cyclo[C(CH$_{2}$CH$_{3}$)CH$_{2}$CH$_{2}$CH$_{2}$CH$_{2}$]* → cyclo[C(CH$_{2}$CH$_{3}$)CH$_{2}$CH$_{2}$CH$_{2}$CH]* + H* on Ni/Si-terminated NiSi(111)
functional: r2SCAN+rVV10//rev-vdW-DF2
remark: not checked against measurements
reaction energy relative to isolated adsorbed species, without coadsorbate interactions: -0.50 eV

am-InGaZnO$_{4}$, In atom (bonded to 6 O; 3.63 Å from the defect) at interstitial H (charge +1; as a hydroxyl; nearest metals In at 2.6 Å, In at 2.7 Å, Ga at 3.0 Å, Ga at 3.0 Å and Zn at 3.4 Å)
functional: DFT-r2SCAN
remark: such values missed their lab check, which had only other elements; a learned potential made the glass
¹¹⁵In quadrupole coupling C_Q (eQV_zz/h): -119 MHz
EFG asymmetry parameter η: 0.38

free pair of neutral carbon and titanium atoms, lowest electronic state found, positive when Ti carries the partial positive charge
functional: scalar-relativistic r2SCAN
net electric dipole at a pair distance of 0.8 Å: -2.43 D
net electric dipole at a pair distance of 0.9 Å: 1.70 D
net electric dipole at a pair distance of 1 Å: 0.88 D
net electric dipole at a pair distance of 1.1 Å: 2.81 D
net electric dipole at a pair distance of 1.2 Å: 4.27 D
net electric dipole at a pair distance of 1.3 Å: 5.07 D

PF$_{3}$ adsorbed on Si-terminated PtSi(011) (axes b < a < c)
functional: rev-vdW-DF2
ΔZPE of adsorption: 0.05 eV
net atoms-in-molecules (AIM) charge of the adsorbate: 0.10 e
work function change upon adsorption at one adsorbate per 1.58 nm²: -0.05 eV
highest harmonic vibrational frequency of the adsorbate: 845 cm-1

amorphous In-Ga-O with In:Ga = 3:1, O atom (bonded to 4 In; 3.27 Å from the defect) at an O vacancy holding two H (charge 0; as two H on metals; the missing O was bonded to 3 In; nearest metals In at 1.9 Å, In at 2.1 Å, In at 2.1 Å, In at 3.7 Å and In at 3.7 Å)
functional: LAK on r2SCAN geometries
remark: such values missed their lab check; a learned potential made the glass
¹⁷O QCC (C_Q): -0.84 MHz

clean Cu(111), HfCl4 adsorbed on a full inhibitor layer of CF3COOH (bound by CF3COOH → C2O2F3* + ½ H2; 6.1 per nm²), less one molecule per cell,, supercell area of 1.48 nm²
functional: rev-vdW-DF2//r2SCAN+rVV10
remark: not checked against measurements; it binds more strongly between the inhibitors
molecular adsorption energy (negative if bound): -0.48 eV

Nb$_{4}$KO$_{6}$ (P4/mmm, #123), structure optimized with r2SCAN
functional: r2SCAN + Boltzmann transport with a constant relaxation time
remark: this method missed its lab check on Hall coefficients for a constant mean free path
ordinary Hall coefficient R$_{0}$ at 295 K in a weak field parallel to a (negative for electron-like carriers): 1.16 ×10⁻¹⁰ m³/C
ordinary Hall resistivity per unit field ρ$_{H}$/B at 295 K for weak B along c (negative for electron-like conduction): 2.98 ×10⁻¹⁰ m³/C
295 K ordinary Hall coeff. (low field, avg. over directions, − for electrons, + for holes): 1.77 ×10⁻¹⁰ m³/C

gas-phase reaction Mo(N(CH3)2)4 + HOSiH2OSiH2OH → Mo(OSiH2OSiH2OH)(N(CH3)2)3 + HN(CH3)2, second reactant: a molecular model of a pair of neighbouring silanols; surface modeled: silica
functional: PW6B95-D3(BJ)//ωB97X-D3(BJ)
remark: not checked against measurements
ΔH of reaction at 298 K: -58.4 kJ/mol